Computed values

Q: What does PBE+U give for InCr2Fe3O9 in #63?
A: The volume is 11.3 Å³/atom.

Q: What does RPBE give for PtInSn in #216?
A: The density of states within about 0.2 eV of the Fermi level is 0.333 states/eV per atom and the mean Fermi velocity is 10.04 10⁵ m/s.

Q: What does PET-MAD-S 1.6 (machine-learned potential) give for SnSiGe2 in Pmm2 (at 3 GPa) (remark: without LO-TO splitting)?
A: The highest zone-center phonon is 382 cm-1.

Task: estimate the HSE06@PBE result for ordered Cs0.5K0.5YCdN2 in #121 (+1.6% (001) biaxial strain).
Answer: theoretical band gap 0.98 eV

Task: estimate the Stillinger-Weber (force field) result for Cd2ZnSe3 in #44.
Answer: volume 25.9 Å³/atom

Task: estimate the GGA-PBE result for ordered CoNiGe0.5Si1.5 in #6 (-0.5% (001) biaxial strain).
Answer: lattice constant a 5.235 Å, lattice constant b 3.194 Å, lattice constant c 5.911 Å, density 6.588 g/cm³, mean distance to the nearest neighbour 2.293 Å and shortest distance from Ge to its first shell of neighbours 2.349 Å

Q: What does GGA-PBE give for ordered InTe0.5S0.5 in #46 (under +6.75% shear between [100] and [010])?
A: The energy relative to the unstrained cell is 4.068 meV/atom and the shear stress is 0.625 GPa.

Q: What does GGA-PBEsol give for Ruddlesden-Popper Sr2MoO4 (under uniaxial strain of +2.4% in the [110] direction)?
A: The density of states within about 0.2 eV of the Fermi level is 0.383 states/eV per atom, the energy relative to the unstrained cell is 4.042 meV/atom and the uniaxial stress, positive in tension is 3.884 GPa.